Calculated properties

## A-type lanthanum oxide, Hf–Hf complex (Hf_La–Hf_La), charge +2, on the O site with 4 La at 2.37 to 2.45 Å
r2SCAN results
remark: such values missed their lab check
initial-state O 1s BE shift vs. the perfect crystal (avg. of 2 atoms, 1.4 Å from defect center): 0.71 eV
initial-state O 1s BE shift vs. the perfect crystal (avg. of 2 atoms, 2.5 Å from defect center): 0.32 eV
initial-state O 1s BE shift vs. the perfect crystal (avg. of 2 atoms, 2.8 Å from defect center): 0.53 eV
initial-state O 1s BE shift vs. the perfect crystal (avg. of 4 atoms, 3.4 Å from defect center): 0.41 eV
initial-state O 1s BE shift vs. the perfect crystal (avg. of 2 atoms, 5.2 Å from defect center): -0.12 eV

## the reaction Al(CH3CH(CH2)CH3)(Cp)* → Al(Cp)* + CH3CH(CH2)CH3* on Al/Ru-terminated RuAl(110)
harmonic transition-state theory on RPBE//rev-vdW-DF2 results
remark: an adsorbate's ring lies on the surface, and has nearly left its metal; the barrier may be far too high, as the top wasn't joined to the reactant; no saddle, as the path falls straight to the products
lg(k_fwd/s⁻¹) at 200 °C: 1.6
lg(k_fwd/s⁻¹) at 300 °C: 3.5
lg(k_fwd/s⁻¹) at 400 °C: 4.9
log10(k_rev/s⁻¹) at 300 °C, per site at unit coverages: 7.9

## amorphous In-Zn oxide (In:Zn = 1:2), O atom (neighbours Zn at 1.96 Å (which has 4 O), In at 2.15 Å (5 O), In at 2.15 Å (4 O), Zn at 2.21 Å (5 O); 2.2 Å from the defect) at an O vacancy (charge +2; the missing O was bonded to 1 In and 3 Zn; nearest metals Zn at 2.0 Å, Zn at 2.1 Å, Zn at 2.5 Å, In at 2.8 Å and In at 2.9 Å)
LAK ΔSCF on r2SCAN geometries results
remark: not checked against measurements; a learned potential made the glass; includes a lasting rearrangement of the glass; without the cell's charged background, about 0.2 eV higher per unit of positive charge
O 1s core-level shift (CLS) from the mean O binding energy in the pristine film: 0.43 eV

## silicon carbide in F-43m, Sc_Si at the C core of the 90° Shockley partial dislocation, Burgers vector 1/6⟨112⟩, line along ⟨110⟩, glide plane (111), core structure: glide set, with the double-period reconstruction, one defect per 12.3 Å of line
HSE06 on r2SCAN geometries results
remark: not checked against measurements
lowest-formation-energy charge state in the dislocation core, EF at midgap: 0.00 e
stable q (bulk site, EF − EV = Eg/2): -1 e
ε(0/-1) − E_VBM,bulk at the core: 1.22 eV
(0/-1) transition level above the bulk valence band maximum for the defect in bulk material: 0.57 eV

## antipolar Pbca phase of HfO2 with La substituted on 6.25% of the cation sites and 1.56% of the O sites vacant for charge compensation, clamped to the polar phase's (001) plane at 0% biaxial strain, in its own lowest orientation, one quasi-random Hf30La2O63 cell
PBEsol results
remark: not checked against measurements
shortest lattice parameter of the pseudocubic cell: 5.044 Å
intermediate axis length of the pseudocubic unit cell: 5.078 Å
pseudocubic long-axis length: 5.259 Å

## V_O + S near the interface of a-SiO2 on a-InGaZnO4, 6.4 Å into the amorphous InGaZnO4 from interface 1
HSE06 results
remark: one site in one model; a nearby site is lower; a lower state of another sort isn't counted; a lower structure may be missing; not checked against measurements
binding energy with respect to atomic S (positive = exothermic binding) at EF = EC of amorphous InGaZnO4: 4.33 eV

## HCOOH adsorbed on the Rh(211) surface with 1.7 preadsorbed Cp ligands per nm², 1.78 nm² cell
r2SCAN+rVV10//rev-vdW-DF2 results
remark: the same calculation in rev-vdW-DF2 missed its lab check on clean surfaces; the search may have missed a lower arrangement of the layer; the slab's lower magnetic state isn't used
adsorption energy ΔE_ads (exothermic negative): -1.18 eV

## silyl-transfer reaction NbBr5 + SiH2Cl2 → Nb(SiHCl2)Br4 + HBr in the gas phase
ωB97M-V//ωB97X-D3(BJ) results
Eckart tunneling coefficient of the highest-lying transition state at 100 °C: 1
Eckart tunneling coefficient of the highest-lying transition state at 200 °C: 1
Eckart tunneling coefficient of the highest-lying transition state at 300 °C: 1
Eckart tunneling coefficient of the highest-lying transition state at 400 °C: 1

## amorphous indium gallium zinc oxide with an atomic ratio of In:Ga:Zn = 2:3:1, O atom (bonded to 1 In, 1 Ga and 2 Zn; 3.13 Å from the defect) at an O vacancy holding two H (charge +2; as one H on metal and a hydroxyl; the missing O was bonded to 1 In and 2 Ga; nearest metals Ga at 1.8 Å, In at 2.2 Å, Ga at 2.5 Å, Ga at 3.4 Å and Ga at 3.8 Å)
r2SCAN results
remark: not checked against measurements; a learned potential made the glass; without the cell's charged background, about 0.2 eV higher per unit of positive charge; with the core hole its sign may differ
O 1s XPS binding energy shift (initial-state approximation) referenced to the mean of all O sites in the defect-free film: 0.69 eV
initial-state chemical shift of the O 1s XPS binding energy from the same atom's defect-free value: 0.17 eV

## 5-layer stack of MoSe2 in AbA BcB CaC AbA CaC stacking, sites lettered from the bottom, anions in capitals
rev-vdW-DF2 with spin-orbit coupling results
remark: not checked against measurements
valence band maximum at the Γ point with respect to the top-surface vacuum level: -5.194 eV
layer-projected weight of the valence band maximum (VBM) on layer 1 from the bottom: 1 %
layer-projected weight of the valence band maximum (VBM) on layer 2 from the bottom: 8 %
layer-projected weight of the valence band maximum (VBM) on layer 3 from the bottom: 33 %
layer-projected weight of the valence band maximum (VBM) on layer 4 from the bottom: 46 %
layer-projected weight of the valence band maximum (VBM) on layer 5 from the bottom: 12 %

## a-GaZnO (Ga:Zn = 1:5), O atom (bonded to 1 Ga and 2 Zn; 3.45 Å from the defect) at an O vacancy (charge +2; the missing O was bonded to 4 Zn; nearest metals Zn at 2.1 Å, Zn at 2.6 Å, Zn at 2.7 Å, Zn at 2.8 Å and Zn at 3.4 Å)
LAK on r2SCAN geometries results
remark: such values missed their lab check; a learned potential made the glass
NQCC C_Q for ¹⁷O: 4.25 MHz

## EtOH adsorbed on Si(100)-(2×1), with one Br on each dimer atom, coverage 0.85 per nm², intact
rev-vdW-DF2//r2SCAN+rVV10 results
remark: not checked against measurements
adsorbate binding energy Eb (more negative = stronger binding): -0.25 eV

## monoclinic ZrO2 in P21/c, Cl on O's site next to Mg on Zr's site, charge -2, spin 1/2, on the O site with 3 Zr at a mean 2.09 Å, about C1 symmetry, nucleus: Zr with 7 O at 2.03 to 2.28 Å, 3.98 Å from the atom with the most spin
DD-PBE0 on HSE06 geometries results
remark: not checked against measurements
quadrupolar coupling constant of ⁹¹Zr: -27.7 MHz

## Langmuir–Hinshelwood step Ru(acac)3* + O* → Ru(acac)2* + CH3C(O)2CHC(CH3)O* over Ru(10-11), acac: acetylacetonate
optB88-vdW//rev-vdW-DF2 results
remark: the same calculation in rev-vdW-DF2 missed its lab check; close to its periodic image, so may depend on the cell's size; the saddle is only one stage's, and another may be higher; the barrier may be far too high, as the path may not begin at the reactant's lowest pose; DFT didn't follow the whole path
E_act vs. separately adsorbed reactants: 1.78 eV

## dissociation of SiH2I2* into SiH2I* and I* on the Si-terminated C54 TiSi2(111) surface precovered with 15.4 F atoms/nm², 1.36 nm² cell
r2SCAN+rVV10//rev-vdW-DF2 results
remark: the same calculation in rev-vdW-DF2 missed its lab check on clean surfaces' barriers; the layer has a lower arrangement that the search missed; the surface itself rearranges; counts from the reactant's rearranged layer; the top may be too high, as its layer is in a higher form than the reactant's; may include a further rebuilding of the surface; it binds differently on the clean surface
change in transition-state energy from the clean surface, with both energies relative to the gas: 2.31 eV

## protolytic elimination of HBr from SiBr2I2 + HI to form SiBrI3 in the gas phase
CCSD(T)//ωB97X-D3(BJ) results
ΔrH(298 K): 7.9 kJ/mol

## amorphous Si2N2O, reaction Si-O + H2S → Si-SH + H-O of one molecule with one Si-O bond, at one 1.63 Å bond picked for a low transition state and for a low product, with the attacked Si bonded to 3 O and 1 N, and the leaving O to 2 Si at an angle of 120° to the bond
PBE0-D3(BJ) on r2SCAN+rVV10 geometries results
remark: barely checked against measurements; a learned potential made the glass; probably about 0.2 eV too low, to judge by coupled cluster on molecules; the attacked bond doesn't fully break
E(TS) − E(free molecule) − E(empty glass): 0.53 eV
barrier height from the molecule's lowest-energy configuration adjacent to the bond: 0.60 eV

## Zn-substituted γ-InSe (R3m, 6.25% Zn on the In site, 1.1×10²¹ cm⁻³), bulk layered crystal, periodic array of neutral dopants, site beside 3 Se and 1 In (in its layer's lower half, along z), at the undoped r2SCAN+rVV10 lattice, site symmetry 3m, no spin-orbit coupling
TASK on r2SCAN+rVV10 geometries results
remark: not checked against measurements; another form is close in energy, and other methods may prefer it
band-unfolding weight on the Fermi surface: 63 %
Zn character of the band at the Fermi surface: 6.1 %
projected weight of the undoped band on the atom to be replaced, at the Fermi surface: 1.8 %

## C in Fd-3m, Y on C's site, charge 0, spin 1/2, about Cs symmetry
HSE06 results
net spin magnetization summed over all C sites: 0.89 electrons
net spin magnetization summed over all Y sites: 0.12 electrons

## S diffusion along the coincidence interface of Ru(0001) with Si-terminated 3C-SiC(111), matched at 4:3 surface cells, rotated by 30°, SiC strained by 1.4% and 1.4%
PBEsol results
remark: the same calculation in r2SCAN missed its lab check; an idealized interface
segregation energy referenced to the solute's lowest-energy site in bulk Ru (negative values favor segregation): -1.16 eV

## divanadium nitride in P-31m, Mg at the vanadium position (Mg_V)
PBEsol on r2SCAN geometries results
remark: not checked against measurements
solution energy of Mg relative to bulk Mg and bulk V: 1.78 eV

## zirconium nitride in Fm-3m, vacancy-mediated migration of Rh, on N's site, paired with a vacancy of N, rich limits set by the pure elements or spontaneous vacancies, ignoring other compounds
PBEsol on r2SCAN geometries results
remark: the same calculation in r2SCAN missed its lab check; diffusion in real samples may be far faster
diffusion activation energy at the equilibrium vacancy concentration under Zr-rich conditions: 3.28 eV
diffusion activation energy at the equilibrium vacancy concentration under N-rich conditions: 6.25 eV

## aqueous [Ni(H2O2)(O2)(H2O)4]⁺ ion, octahedral, quartet, ligand bound by 1 O and 1 OH, protonated at O and coordinated O; ligand, in any protonation state: peroxide
ωB97M-V/SMD//B3LYP-D4 with no outer waters results
remark: a ligand is largely a radical, so the oxidation state is only formal
q_IAO(Ni): 1.37 e
q_IAO(O2 ligand): -0.72 e
q_IAO(H2O2 ligand): -0.01 e
IAO charge per coordinated H2O (avg.): 0.09 e
max q_IAO(H): 0.441 e
spin population ρs(Ni): 1.75

## Al(N(CH3)2)2(iPr-amd) adsorbed on Al-terminated Ni2Al3(10-11), iPr-amd: N,N'-diisopropylacetamidinate
RPBE//rev-vdW-DF2 results
remark: the same calculation in rev-vdW-DF2 missed its lab check
adsorption energy ΔE_ads (exothermic negative): -0.23 eV
reaction energy to form it from solid aluminum and gaseous CH4, NH3 and H2: 11.49 eV